First-principles data

formula, case, method, remark, (+2/0) charge transition level above the VBM of ZnO [eV]
single O vacancy near where noncrystalline Al2O3 meets the (11-20) face of ZnO, "2.3 Å from interface 1 on the ZnO side, site with 4 Zn neighbors", DFT (r2SCAN), one site in one model; the same calculation in HSE06 missed its lab check, 1.23